Computed values

Calculations on tetragonal intermetallic KPb (I41/acd, No. 142) with r²SCAN shifted to the HSE06 gap yield a refractive index in the long-wavelength limit of 3.77, a high-frequency dielectric constant of 14.2, a 589 nm refractive index of 3.52, a long-wavelength Δn of 0.086, a refractive-index anisotropy at 589 nm of 0.578 and a photon energy hν at the 1 per micron onset of direct absorption of 1.07 eV.
With r2SCAN, we obtain for tetragonal intermetallic SrScPt2Cu (I-4m2, No. 119) a reflectivity for light of wavelength 450 nm of 41 %, a reflectivity for light of wavelength 550 nm of 44 %, a reflectivity for light of wavelength 633 nm of 48 % and a reflectivity for light of wavelength 650 nm of 50 %.